Calculated properties

## β-NiAl, uniaxially strained by +1% along [110]
mBEEF results
N(E) within ~0.2 eV of E_F: 0.396 states/eV per atom
Fermi-surface average of v_F: 7.315 10⁵ m/s
strain energy per atom: 1.129 meV/atom
applied uniaxial stress (σ > 0 for tension): 2.999 GPa